Relaxed structures from a DFT study of a Si vacancy near the interface of SiO2 on 4H-SiC(1-100)

They can include metastable forms and reference structures, such as a clean host or a free molecule. Learned potentials proposed many of the starting structures, and made any amorphous part.

A periodic cell (C160H8O138Si223, charge +1, net moment 1 μB), relaxed in HSE06:
529
Lattice="12.3112 10.0772 0 -12.3112 10.0772 0 -0.1149 0.7693 25.09" pbc="T T T"
Si -4.665 5.173 0.216
Si 4.542 5.288 0.186
C -4.528 7.076 0.222
C 7.783 7.082 0.206
C -7.692 7.204 0.174
C 4.629 7.2 0.159
H -9.272 10.047 0.198
H 3.05 10.043 0.183
Si -4.669 15.252 0.189
Si 4.541 15.366 0.19
C 1.508 7.189 0.261
Si 1.494 15.382 0.329
C 1.504 17.274 0.256
Si -1.525 5.153 0.429
Si 1.497 5.303 0.36
C -1.549 7.04 0.399
Si -1.544 15.232 0.365
C -1.552 17.127 0.38
Si -9.244 7.777 1.146
Si -6.131 7.777 1.069
Si 3.083 7.773 1.129
Si 6.186 7.779 1.058
Si -6.198 12.775 1.147
Si 3.039 12.87 1.133
C -3.142 14.624 1.137
C -6.218 14.66 1.055
C 6.091 14.662 1.072
Si 0.005 2.671 1.213
Si 3.042 2.801 1.15
C -3.133 4.549 1.18
C 3.054 4.689 1.213
Si -3.08 7.759 1.223
Si -0.011 7.765 1.204
Si 9.231 7.766 1.21
C -9.261 9.65 1.222
C -0.06 9.64 1.217
C 3.062 9.64 1.205
C -6.131 9.66 1.18
C -3.105 9.653 1.206
C 6.187 9.663 1.173
C 9.211 9.665 1.201
Si -0.002 12.727 1.174
Si -3.11 12.777 1.239
Si 6.111 12.777 1.153
C 0.005 14.617 1.188
C 3.048 14.764 1.2
Si -0.015 17.852 1.198
C -0.057 19.736 1.225
Si -3.11 2.705 1.259
C 0.029 4.556 1.277
Si -7.705 10.29 2.035
Si 4.61 10.29 2.026
C -7.744 12.187 2.014
C 1.544 12.164 2.043
C 4.564 12.188 2.013
C -1.553 2.092 2.106
C 1.545 2.131 2.092
Si -10.798 10.299 2.076
Si -4.634 10.271 2.104
Si -1.574 10.261 2.114
Si 1.518 10.269 2.054
Si 7.68 10.274 2.102
Si 10.738 10.274 2.116
C -4.664 12.167 2.076
C -1.554 12.156 2.086
C 7.646 12.17 2.087
Si -6.192 5.224 2.888
Si 6.137 5.224 2.869
C -6.151 7.122 2.87
C 6.172 7.124 2.854
C 3.09 7.152 2.911
Si -3.113 15.293 2.919
C 3.061 17.227 2.933
Si -3.116 5.221 2.958
Si 3.088 5.277 2.966
C -3.087 7.109 2.977
C -0.006 7.114 2.969
Si -0.016 15.282 2.956
Si 3.054 15.336 2.959
C -3.086 17.192 2.959
C -0.014 17.187 2.955
Si 0.028 5.232 3.052
C -4.656 4.598 3.824
C 4.62 4.608 3.797
Si -4.639 7.74 3.825
Si 1.554 7.728 3.822
Si 7.68 7.74 3.815
Si -7.7 7.761 3.793
Si 4.631 7.767 3.777
C -7.709 9.65 3.815
C 1.52 9.618 3.835
C -10.806 9.652 3.844
C 4.612 9.651 3.806
Si -7.72 12.797 3.797
Si -4.645 12.787 3.831
Si -1.557 12.778 3.841
Si 1.523 12.784 3.821
Si 4.578 12.792 3.803
Si 7.655 12.787 3.841
C -4.649 14.675 3.801
C -1.57 14.668 3.822
C 4.594 14.684 3.816
Si -1.55 17.815 3.846
Si 1.52 17.833 3.835
Si -1.568 2.707 3.857
Si 1.543 2.775 3.876
C -1.544 4.588 3.886
Si -1.544 7.724 3.851
C -4.634 9.625 3.859
C -1.563 9.61 3.872
C 7.68 9.629 3.856
C 10.748 9.636 3.872
C 1.521 14.676 3.85
C 1.592 4.704 4.027
Si -0.023 0.194 4.74
C -0.023 2.13 4.741
Si -0.012 10.245 4.724
Si -9.255 10.275 4.705
Si -6.179 10.271 4.712
Si -3.098 10.256 4.738
Si 3.063 10.261 4.697
Si 6.134 10.27 4.711
Si 9.208 10.261 4.743
C -0.018 12.146 4.713
C -9.252 12.168 4.701
C -6.188 12.162 4.689
C -3.101 12.152 4.718
C 3.053 12.157 4.702
C 6.117 12.163 4.698
C 9.203 12.161 4.733
C 1.896 5.381 5.402
Si -4.669 5.23 5.596
Si -1.621 5.2 5.649
Si 4.607 5.249 5.552
C 1.605 6.918 5.564
C -7.714 7.131 5.58
C -4.641 7.118 5.602
C -1.544 7.071 5.633
C 4.63 7.134 5.559
C 7.68 7.119 5.59
Si -4.644 15.304 5.58
Si -1.57 15.301 5.597
Si 1.506 15.305 5.62
Si 4.583 15.309 5.59
C -1.56 17.195 5.615
C 1.512 17.203 5.615
C 2.945 4.701 6.344
Si 3.015 2.772 6.429
Si -6.189 12.79 6.448
Si -0.088 2.657 6.515
C -3.132 4.58 6.514
Si -9.256 7.75 6.487
Si -3.102 7.733 6.504
Si 0.024 7.652 6.475
Si 3.086 7.72 6.462
Si 6.149 7.749 6.468
Si -6.182 7.753 6.48
C -9.272 9.647 6.481
C -6.185 9.643 6.483
C -3.09 9.617 6.503
C 0.001 9.565 6.481
C 3.047 9.611 6.466
C 6.134 9.634 6.479
C 9.21 9.633 6.51
Si -3.098 12.775 6.487
Si -0.032 12.777 6.48
Si 3.039 12.779 6.47
Si 6.113 12.78 6.463
Si 9.178 12.771 6.503
C -6.192 14.674 6.451
C -3.104 14.667 6.479
C -0.043 14.669 6.497
C 3.049 14.673 6.498
C 6.111 14.669 6.474
Si -3.1 17.818 6.492
Si -0.031 17.818 6.507
C -0.036 19.717 6.506
C 1.476 2.129 7.344
Si -7.734 10.284 7.345
Si 4.587 10.251 7.348
C 4.579 12.148 7.324
C -7.753 12.196 7.3
C -4.651 12.155 7.341
C -1.592 2.09 7.416
Si -1.542 10.234 7.383
Si 1.513 10.244 7.364
Si -10.812 10.272 7.371
Si -4.639 10.262 7.367
Si 7.664 10.26 7.376
Si 10.74 10.252 7.405
C -1.554 12.142 7.385
C 1.494 12.142 7.351
C 7.647 12.152 7.362
Si 3.009 5.247 8.198
C -6.177 7.118 8.245
C 6.14 7.118 8.234
Si -6.201 15.305 8.212
Si 6.104 15.303 8.239
Si -3.14 5.224 8.283
Si -0.116 5.207 8.318
C -3.114 7.111 8.273
C -0.046 7.076 8.266
C 3.056 7.125 8.254
Si -3.11 15.301 8.255
Si -0.058 15.299 8.278
Si 3.043 15.3 8.282
C -3.106 17.196 8.265
C -0.045 17.195 8.288
C 3.053 17.198 8.269
Si 1.472 2.695 9.124
C -4.68 4.59 9.105
C 1.456 4.58 9.088
C 4.566 4.603 9.105
Si -7.7 7.738 9.139
Si 1.512 7.732 9.137
Si 4.618 7.731 9.13
Si 7.668 7.745 9.146
C -10.82 9.64 9.147
C -7.725 9.626 9.108
C -4.637 9.632 9.136
C 1.491 9.616 9.142
C 4.588 9.612 9.111
C 7.672 9.63 9.143
Si -7.737 12.794 9.055
Si -4.656 12.784 9.106
Si 1.478 12.767 9.119
Si 4.579 12.777 9.076
Si 7.643 12.78 9.128
C -4.671 14.671 9.078
C 1.478 14.66 9.143
Si 1.504 17.822 9.149
Si -1.585 2.698 9.208
C -1.624 4.588 9.22
Si -4.651 7.749 9.153
Si -1.595 7.737 9.176
C -1.553 9.621 9.164
C 10.747 9.636 9.179
Si -1.564 12.78 9.173
C -1.593 14.675 9.201
C 4.594 14.668 9.165
Si -1.59 17.819 9.184
C -9.273 12.126 9.89
C 3.04 12.116 9.903
C -6.219 12.152 9.929
Si -9.259 10.229 10
Si 3.051 10.22 9.998
Si -6.192 10.269 9.978
Si -3.099 10.27 10.033
Si 6.117 10.26 9.987
Si 9.203 10.267 10.049
C 6.093 12.143 9.955
C -3.123 12.152 10.002
C 9.175 12.15 10.026
C -0.028 2.096 10.102
Si -0.027 10.263 10.077
C -0.023 12.166 10.098
Si -0.032 20.343 10.087
Si -4.684 5.234 10.849
Si -4.678 15.309 10.823
Si 1.455 5.237 10.89
Si 4.623 5.221 10.935
C -7.655 7.115 10.922
C -4.643 7.133 10.931
C 1.504 7.12 10.909
C 4.655 7.112 10.909
C 7.67 7.13 10.926
Si 1.468 15.309 10.91
C 1.506 17.203 10.924
Si -1.615 5.257 11.031
C -1.612 7.145 10.981
Si -1.608 15.328 11.01
Si 4.633 15.296 10.975
C -1.613 17.224 10.987
Si -9.29 12.772 11.589
Si 3.022 12.772 11.6
C 3.009 4.584 11.697
C -6.183 9.682 11.741
C 6.125 9.674 11.749
Si 6.051 12.75 11.707
Si -6.259 12.753 11.682
C 3.019 14.662 11.73
C -3.211 4.561 11.784
Si 3.1 7.694 11.752
Si -6.147 7.809 11.824
Si -0.041 7.76 11.796
Si 6.164 7.801 11.82
C -9.247 9.568 11.778
C 3.063 9.563 11.776
C -3.097 9.696 11.821
C 9.21 9.692 11.834
Si -3.114 12.761 11.774
Si 9.192 12.758 11.797
C -6.129 14.625 11.814
C -3.21 14.639 11.762
Si -0.043 17.834 11.804
Si 3.099 17.772 11.764
Si -0.025 2.747 11.92
C -0.061 4.644 11.91
Si -3.151 7.822 11.864
C -0.027 9.621 11.872
Si -0.024 12.825 11.914
C 6.19 14.624 11.85
C -0.06 14.722 11.918
Si -3.151 17.892 11.868
C -0.028 19.7 11.88
C 1.604 2.048 12.638
Si -7.729 10.281 12.631
Si -4.673 10.335 12.65
Si 4.578 10.275 12.638
C 1.602 12.124 12.642
C -7.81 12.169 12.562
C -4.724 12.201 12.606
C 4.499 12.164 12.578
C 7.586 12.196 12.63
C -1.588 2.084 12.707
Si -10.748 10.218 12.684
Si 1.562 10.218 12.679
Si 7.633 10.329 12.661
C -1.589 12.162 12.697
Si -1.558 10.291 12.782
Si 10.751 10.288 12.791
O -3.635 4.937 13.135
O -3.645 15.022 13.109
O 3.265 6.919 13.199
O 3.269 16.998 13.214
O -0.084 7.095 13.291
O -0.09 17.172 13.3
Si 2.972 5.331 13.41
O 6.373 7.504 13.446
Si 2.973 15.409 13.435
O -5.934 7.514 13.45
O -3.35 7.569 13.491
Si -5.185 14.526 13.485
Si 7.135 14.519 13.514
O -3.356 17.642 13.496
Si 0.07 5.503 13.605
Si 0.066 15.578 13.609
H -1.652 2.473 13.732
H -1.658 12.553 13.721
O -5.023 12.915 13.839
O 2.115 2.527 13.913
O 2.107 12.601 13.921
O 7.294 12.907 13.866
H -7.689 9.833 14.037
H 4.612 9.819 14.041
Si -8.557 12.855 14.099
Si 3.747 12.854 14.113
O 1.554 5.239 14.161
O -10.576 9.714 14.212
O -4.707 9.734 14.164
O 1.732 9.709 14.205
O 7.593 9.725 14.173
O 1.55 15.323 14.175
O 3.99 4.403 14.273
Si -4.661 8.109 14.324
Si 7.642 8.099 14.324
O 3.986 14.477 14.304
O -1.492 9.831 14.352
O 10.816 9.834 14.362
O -5.692 5.123 14.844
O -0.923 5.087 14.802
O -5.709 15.198 14.818
O -0.93 15.162 14.806
O -8.122 12.173 15.466
O 4.183 12.164 15.477
O 2.796 7.74 15.735
Si 1.766 9 15.655
O 2.79 17.817 15.746
Si 1.765 19.079 15.663
O -4.655 7.842 15.916
O 7.644 7.833 15.916
O 0.238 8.532 15.944
Si -1.121 9.422 15.883
Si -1.129 19.494 15.892
O 0.236 18.613 15.95
O -1.279 3.094 16.445
Si -0.967 4.679 16.37
Si -0.964 14.764 16.376
Si -6.201 15.24 16.354
Si 6.106 15.238 16.373
O -7.237 6.408 16.457
O 5.082 6.412 16.451
O -1.285 13.181 16.465
O -2.351 8.691 16.599
O -2.36 18.753 16.596
O -10.018 10.096 16.746
O 2.292 10.097 16.735
Si -8.321 7.528 16.831
Si 3.991 7.527 16.824
O -0.786 10.707 16.78
O 11.508 10.697 16.801
Si -8.109 12.92 16.904
Si 4.203 12.915 16.912
O -6.823 13.868 16.938
O 5.494 13.858 16.945
O 2.959 3.854 17.101
O 0.458 4.925 17.136
O -2.177 5.441 17.097
O -7.678 9.025 17.075
O 4.63 9.024 17.078
O 2.967 13.935 17.108
O 0.467 15.008 17.13
O -2.161 15.537 17.112
O -4.877 5.27 17.232
Si -3.8 8.361 17.234
Si 8.499 8.357 17.231
O -4.857 15.331 17.19
Si -0.61 2.037 17.47
Si -0.603 12.115 17.471
O 0.939 2.423 17.714
Si -8.705 10.149 17.707
Si 3.599 10.148 17.705
O 0.944 12.507 17.713
Si 1.537 3.923 17.844
Si 1.542 14.007 17.842
O -8.114 11.646 17.907
O 4.193 11.642 17.916
Si -3.514 5.532 18.003
O -4.521 9.641 17.973
O 7.784 9.643 17.963
Si -3.515 15.608 17.994
O 3.262 7.11 18.213
O 3.271 17.193 18.226
O -3.635 7.142 18.322
O -3.659 17.214 18.321
O -1.273 2.157 18.929
O -1.26 12.207 18.934
O -3.457 14.445 19.137
O -3.448 4.375 19.153
O -9.089 9.605 19.185
O 3.198 9.599 19.176
O 1.81 4.329 19.382
O 1.808 14.418 19.379
Si 3.343 8.024 19.55
Si -4.294 10.209 19.511
Si 8.016 10.213 19.5
Si -8.96 8.03 19.563
O 9.585 9.796 19.638
O -2.727 9.793 19.657
O -4.426 11.868 19.791
O 7.885 11.872 19.785
O 4.82 7.78 20.144
O -7.489 7.772 20.171
Si -3.762 13.337 20.312
Si 8.549 13.337 20.319
O -0.6 8.189 20.371
O -0.609 18.259 20.366
Si -1.035 2.18 20.531
O 2.095 7.63 20.468
O -5.301 9.321 20.478
O 7.009 9.325 20.467
Si -1.029 12.257 20.535
O 2.092 17.723 20.471
Si -1.634 9.391 20.771
Si -1.637 19.47 20.756
Si 1.203 4.353 20.879
Si 1.211 14.434 20.879
O 0.188 3.106 21.022
O 11.531 10.742 21.048
O 0.195 13.186 21.02
O -2.412 2.808 21.091
O 0.404 5.759 21.057
Si 0.628 7.364 21.076
Si -6.196 8.076 21.085
Si 6.11 8.079 21.063
O -0.786 10.745 21.072
O -2.407 12.895 21.082
O 0.415 15.842 21.069
Si 0.626 17.45 21.079
O 6.935 6.691 21.249
O -5.362 6.693 21.281
O -4.525 14.274 21.436
O 7.785 14.269 21.449
O 2.416 4.16 21.973
O -2.611 8.968 21.979
O 9.69 8.993 21.966
O 2.437 14.238 21.957
Si -4.499 5.65 22.189
Si -4.507 15.738 22.164
O -3.055 6.418 22.39
O -3.071 16.52 22.361
O -6.814 8.362 22.546
O 5.488 8.36 22.523
O 0.65 7.897 22.59
O 0.638 18.004 22.586
Si -2.917 7.884 23.099
O -9.365 8.99 23.146
O 2.947 8.991 23.148
Si -2.928 17.981 23.081
Si 2.724 4.514 23.52
Si 2.75 14.6 23.502
Si -7.827 8.944 23.633
Si 4.49 8.944 23.621
O -4.972 5.467 23.746
Si 1.418 8.796 23.664
O -11.528 10.327 23.722
O 0.771 10.302 23.711
O -4.988 15.558 23.718
Si 1.416 18.891 23.664
O 4.074 5.427 23.778
O -7.335 10.506 23.765
O 4.992 10.503 23.755
O 4.102 15.506 23.774
O -4.287 8.24 23.943
O 8.013 8.252 23.926
O -1.809 10.939 23.924
O -4.653 10.977 23.89
O 7.671 10.997 23.886
O 10.518 10.976 23.927
O 1.471 15.515 23.923
O 1.439 5.414 23.961
H -1.604 15.593 24.042
H -1.553 5.474 24.119
O -1.644 8.099 24.084
O -1.657 18.204 24.067
Si -0.308 1.064 24.601
O 2.854 3.272 24.6
Si -0.32 11.114 24.588
Si -6.127 11.201 24.576
Si 6.193 11.207 24.571
Si -3.231 11.283 24.627
Si 9.091 11.304 24.628
O 2.865 13.355 24.579
O -0.071 2.68 24.824
O -0.084 12.73 24.789
O -6.339 12.808 24.764
O 5.976 12.813 24.767
O -3.216 12.902 24.834
O 9.101 12.923 24.849
